- Ga2O3 (R-3c), corundum-type structure, in shear on (0001) along [1-100], other stresses relaxed: RPBE τ_true(γ = 19.2%) 5.77 GPa, τ_true(γ = 21%) 5.64 GPa
- Mo3Al (Pm-3n), Cr3Si-type structure, in shear on (001) along [010], other stresses relaxed: RPBE τ_true(γ = 1.4%) 1.42 GPa, τ_true(γ = 3.5%) 3.53 GPa, τ_true(γ = 7%) 6.98 GPa, τ_true(γ = 10.5%) 10.3 GPa, τ_true(γ = 14%) 13.2 GPa, τ_true(γ = 17.5%) 15.8 GPa